When the reaction Mo(OH)* → Mo* + OH* on Mo(111) is calculated with optB88-vdW//rev-vdW-DF2 (remark: the same calculation in rev-vdW-DF2 missed its lab check), the intrinsic activation energy of the surface step, from the adsorbed reactant is 0.65 eV.
We ran optB88-vdW//rev-vdW-DF2 on the reaction Si2H6* → 2 SiH3* on Si-terminated CoSi2(111) precovered with 3.6 CO per nm² (lateral cell area: 1.12 nm²) (remark: the same calculation in rev-vdW-DF2 missed its lab check on clean surfaces' barriers) and found that its intrinsic activation energy of the surface step, from the adsorbed reactant is 1.27 eV, its E_a,rev (from separately adsorbed products) is 1.93 eV, its E_TS − E(gas-phase reactant) is 0.76 eV and its difference in gas-referenced transition-state energy between the covered and clean surfaces (covered − clean) is 0.32 eV.
We ran r2SCAN+rVV10//rev-vdW-DF2 on the reaction CHCHCCHCHC* → CCHCHCCHC* + H* on Co(0001) (remark: the same calculation in rev-vdW-DF2 missed its lab check; its magnetic state may differ from rev-vdW-DF2's) and found that its intrinsic activation energy of the surface step, from the adsorbed reactant is 0.76 eV.
We ran rev-vdW-DF2 on the reaction Ta(N(CH3)2)(NH2)* → Ta(HN(CH3)2)(NH)* on N-terminated ε-TaN(10-11) (remark: this method missed its lab check) and found that its intrinsic activation energy of the surface step, from the adsorbed reactant is 1.60 eV.
We ran optB88-vdW//rev-vdW-DF2 on the elementary step CH3CH2CH2CH3* → CH3CH2CH2CH2* + H* at the Al/Ir-terminated (110) surface of IrAl (remark: the same calculation in rev-vdW-DF2 missed its lab check) and found that its intrinsic activation energy of the surface step, from the adsorbed reactant is 0.76 eV and its E_TS − E(gas-phase reactant) is 0.26 eV.
We ran rev-vdW-DF2 on the bond scission of adsorbed CHCHCHCHCH that gives CHCHCHCCH* and H* on copper (111) (remark: this method missed its lab check; the barrier may be too low, as DFT didn't follow the whole path) and found that its intrinsic activation energy of the surface step, from the adsorbed reactant is 1.34 eV.
When the reaction CO* → C* + O* on Ru/Si-terminated CsCl-type RuSi(110) is calculated with RPBE//rev-vdW-DF2 (remark: a much lower path may exist), the intrinsic activation energy of the surface step, from the adsorbed reactant is 3.33 eV and the E_TS − E(gas-phase reactant) is 1.93 eV.
When the bond scission of adsorbed RuCl4 that gives RuCl3* and Cl* on ruthenium (0001) is calculated with RPBE//rev-vdW-DF2 (remark: it probably has a faster way to split; further bonds break past the saddle), the intrinsic activation energy of the surface step, from the adsorbed reactant is 0.28 eV and the E_TS − E(gas-phase reactant) is -3.63 eV.
When the reaction COOH* → CO* + OH* on Al-terminated θ-CuAl2(001) is calculated with RPBE//rev-vdW-DF2, the intrinsic activation energy of the surface step, from the adsorbed reactant is 0.66 eV.
When the reaction Mo(NH3)* → Mo* + NH3* on Mo/N-terminated β-Mo2N(001) is calculated with rev-vdW-DF2 (remark: this method missed its lab check), the intrinsic activation energy of the surface step, from the adsorbed reactant is 0.75 eV.
When surface dissociation Al(CH2CHCH2)(N(CH3)2)* → Al(CH2CHCH2)* + N(CH3)2* on CoAl(110) with Al/Co termination is calculated with optB88-vdW//rev-vdW-DF2 (remark: the same calculation in rev-vdW-DF2 missed its lab check), the intrinsic activation energy of the surface step, from the adsorbed reactant is 0.92 eV.
We ran rev-vdW-DF2 on the reaction Al(N(CH3)2)(Cp)* → Al(Cp)* + N(CH3)2* on Al-terminated Al3Ta(110) (remark: this method missed its lab check) and found that its intrinsic activation energy of the surface step, from the adsorbed reactant is 1.11 eV.